Calculated properties

Calculations on tetragonal Sr2TiMnO6 [P4/mmm, no. 123] (+1.2% uniaxial strain along [110]) with PET-OMat-S (machine-learned potential) (remark: not the ground state) yield a strain energy per atom of 1.334 meV/atom and a uniaxial stress σ (positive in tension) of 2.917 GPa.